DFT results

r²SCAN+rVV10 gives the reaction Si-H* + AlCl3 → Si-Cl* + AlHCl2 (ligand's swap with surface hydrogen) on H/Si(100)-(2×1) with one H at each end of every dimer (in-plane supercell area of 1.18 nm²) (remark: its k-points omit Γ, so the gap may be too wide) a pre-reaction HOMO level of the slab relative to E_vac of -5.25 eV, a lowest unoccupied orbital energy of the unreacted slab on the vacuum scale of -3.56 eV and an E_HOMO (slab, vs. vacuum, after reaction, any gas product removed) of -5.45 eV.